{"formula": "hydroxylated (0001) surface of α-quartz SiO₂ with 9.7 geminal Si-OH groups per nm²", "case": "etch step (*O)SiF3 + NH3(g) → *OH + SiF3(NH2)(g) (NH3 breaking the last Si-O back bond; once the site has reacted with 1 HF), 1.44 nm² cell", "xc": "r2SCAN+rVV10", "remark": "this method missed its lab check on barriers; a better way to the gas may need less; a higher saddle may lie on the way", "overall activation energy (maximum energy rise from any state to any later state, desorption included) [eV]": 1.71}